Calculated properties

DFT (r2SCAN) run on Al4BiNP2 (space group P-4m2, #115), on the lattice of Al4NP2Sb finished: density of states within about 0.2 eV of the Fermi level = 0.063 states/eV per atom
r2SCAN+D3(BJ) run on NiNO2F6 (space group Cmmm), at 1.5 GPa finished: density of states within about 0.2 eV of the Fermi level = 0.554 states/eV per atom, spin polarisation near the Fermi level = -96.40 %, largest spin moment on one atom = 0.352 μB